Calculated properties

DFT (r2SCAN) run on CuSnO2 in P6_3/mmc finished: magnetic moment per atom = 0.32 Bohr magnetons per atom